* Sr2SiO4 in Fddd: r²SCAN+D3(BJ)-ATM (remark: doubtful) harmonic average of the effective mass of holes over crystal directions 2.173 m_e
* PdPt3Te4 in C2/m: PBEsol bulk modulus 132 GPa
* In$_{3}$PTe$_{2}$ in I4/mmm: TM ΔH$_{f}$ -0.18 eV/atom
* cubic V$_{3}$Si, +1.6% [111] uniaxial strain, lateral dimensions fixed: rMS-RPBEl DOS within ~0.2 eV of E$_{F}$ 1.402 states/eV per atom, energy difference ΔE with respect to the unstrained lattice 0.148 meV per atom, uniaxial stress σ (positive in tension) 2.526 GPa
* CsInSe$_{2}$ in I$\bar{4}$m2: WC average volume per atom 32.2 Å³/atom
* Ta$_{2}$Al$_{3}$Si in Fmmm: r2SCAN ΔH$_{f}$ -0.02 eV/atom
* HfW3S6Te2 in P3m1: LDA calculated bandgap energy 0.00 eV
* MgAlGaSnAs$_{4}$ in I$\bar{4}$, pressurized to 3 GPa: r2SCAN (remark: without LO-TO splitting) highest phonon wavenumber at q = 0 (without LO–TO splitting) 353 cm-1
* CaNiZnSi2 in I-4m2: r2SCAN (remark: without LO-TO splitting) highest phonon wavenumber at q = 0 (without LO–TO splitting) 405 cm-1
* ScYN$_{2}$ in Cmmm: LDA ΔH$_{f}$ -2.13 eV/atom
* BaSrBi$_{2}$O$_{2}$Se$_{3}$ in Cm: r2SCAN (remark: without LO-TO splitting) highest phonon wavenumber at q = 0 (without LO–TO splitting) 549 cm-1
* Ca$_{2}$Pb$_{3}$Bi$_{2}$O$_{2}$ in P$\bar{4}$m2: MACE-MPA-0 (machine-learned potential) average volume per atom 26.7 Å³/atom